DFT results

crystal & symmetry & theory & result & measured \\
\hline
BaBe3O4 & P-62c & PBEsol, fully quasi-harmonic & average linear CTE at 300 K from full quasi-harmonic PBEsol calculations 7.1 ppm/K & - \\
AlNaS$_{2}$ & R-3m & PBEsol & average linear CTE at 300 K from full quasi-harmonic PBEsol calculations 17.8 ppm/K; PBEsol thermal expansion mode cancellation ratio −α$_{neg}$/α$_{pos}$ at 300 K 0.0 % & - \\
Pt$_{5}$PdUTh & P4/mmm & PBEsol & average linear CTE at 300 K from full quasi-harmonic PBEsol calculations 10.1 ppm/K; PBEsol thermal expansion mode cancellation ratio −α$_{neg}$/α$_{pos}$ at 300 K 0.0 % & - \\
HgAg$_{2}$Pd$_{3}$Te$_{2}$ & Pmma & PBEsol, fully quasi-harmonic & average linear CTE at 300 K from full quasi-harmonic PBEsol calculations 17.0 ppm/K & - \\
LiSr2Mg2N3 & P63/mmc & PBEsol, fully quasi-harmonic & average linear CTE at 300 K from full quasi-harmonic PBEsol calculations 16.4 ppm/K & - \\
MoU$_{2}$B$_{6}$ & Pbam & PBEsol & average linear CTE at 300 K from full quasi-harmonic PBEsol calculations 4.8 ppm/K; degree of cancellation of the positive part of the thermal expansion by negative-γ phonon modes at 300 K with the PBEsol functional 0.0 % & - \\
ScZr3As4 & P4/mmm & PBEsol, fully quasi-harmonic & average linear CTE at 300 K from full quasi-harmonic PBEsol calculations 10.1 ppm/K & - \\
C40 VSi$_{2}$ & P6$_{4}$22 & PBEsol & average linear CTE at 300 K from full quasi-harmonic PBEsol calculations 8.2 ppm/K; PBEsol thermal expansion mode cancellation ratio −α$_{neg}$/α$_{pos}$ at 300 K 0.0 % & linear thermal expansion coefficient 11.2 10⁻⁶/K (298 K) \\